Computed values

According to r2SCAN+U, orthorhombic Ba4FeO12Sb2Sr in #41 has a formation energy of -2.49 eV/atom.

At the Meep, on r2SCAN level, tetragonal Ge5Ir3Y2 in #128 shows a contrast of the mask's dense lines of 94.5 % and a mask's difference in best focus between two pitches of 6.0 nm.

At the Boltzmann equation in the hybrid HSE06 level, cubic MgS4Sc2 in #227 (temperature: 300) shows a mean lattice thermal conductivity in HSE06 at 300 K of 10.7 W/(m K), a lattice thermal conductivity in its worst direction at 300 K by the Boltzmann equation in HSE06 of 10.74 W/(m K), a ratio of the best direction's lattice thermal conductivity to the worst's at 300 K by the Boltzmann equation in HSE06 of 1.00, a mean width of the phonons, as a share of their frequency, at 300 K by the Boltzmann equation in HSE06 of 1.03 % and a share of the lattice thermal conductivity that is tunnelling between modes at 300 K by the Boltzmann equation in HSE06 of 4.37 %.

At the DD-r2SCANH with spin-orbit coupling level, GeSi2O6 in P32 shows a calculated band gap of 9.16 eV.

At the r2SCAN+U level, trigonal Mn3Nb6O11 in #164 shows a formation energy of -2.46 eV/atom.

According to r2SCAN, YScO2Se in P3m1 has a formation energy of -3.28 eV/atom.

According to r2SCAN's bands fitted to HSE06's (with spin-orbit coupling), SrPt2As2 in P21/c (temperature: 600, bands: hse06, carriers: electrons, doping: 19) has a band gap of the bands used, in HSE06 with spin-orbit coupling of 0.69 eV.

At the r2SCAN level, Ho2Rh3Ge in R-3m shows a shear modulus of 58 GPa and a Young's modulus of 154 GPa.